Calculated properties

Ba3As2P4O16 [C2/c], C on O's site, site 8f at 0.16 0.43 0.34, in the growth that favours it most
functional: r²SCAN with HSE06 band edges
ΔE<sub>f</sub>(q = +2) with the Fermi energy at the VBM: 0.40 eV
ΔE<sub>f</sub>(q = +1) with the Fermi energy at the VBM: 1.82 eV
ΔE<sub>f</sub>(q = 0) with the Fermi energy at the VBM: 4.43 eV
ΔE<sub>f</sub>(q = -1) with the Fermi energy at the VBM: 7.72 eV
ΔE<sub>f</sub>(q = -2) with the Fermi energy at the VBM: 11.77 eV